AlF3 + AlH(CH3)2 → AlHF2 + Al(CH3)2F (gas-phase ligand exchange) by collision theory for hard spheres 5 Å across (remark: not checked against measurements; no saddle was found, and the real rate may be far lower; the pair may be trapped as a complex) => upper limit to log₁₀ k at 100 °C (high-pressure limit, k in cm³ molecule⁻¹ s⁻¹) -9.4, upper limit to log₁₀ k at 200 °C (high-pressure limit, k in cm³ molecule⁻¹ s⁻¹) -9.4, upper limit to log₁₀ k at 300 °C (high-pressure limit, k in cm³ molecule⁻¹ s⁻¹) -9.3, upper limit to log₁₀ k at 400 °C (high-pressure limit, k in cm³ molecule⁻¹ s⁻¹) -9.3
reaction of InCl3 with CH3OH to form In(CH3O)Cl2 and HCl in the gas phase by collision-limit rate theory on CCSD(T)//ωB97X-D3(BJ) (remark: the same calculation in ωB97M-V missed its lab check on rates; no saddle was found, and the real rate may be far lower) => upper limit to log₁₀ k at 100 °C (high-pressure limit, k in cm³ molecule⁻¹ s⁻¹) -19.7, upper limit to log₁₀ k at 200 °C (high-pressure limit, k in cm³ molecule⁻¹ s⁻¹) -17.5, upper limit to log₁₀ k at 300 °C (high-pressure limit, k in cm³ molecule⁻¹ s⁻¹) -16.0, upper limit to log₁₀ k at 400 °C (high-pressure limit, k in cm³ molecule⁻¹ s⁻¹) -15.0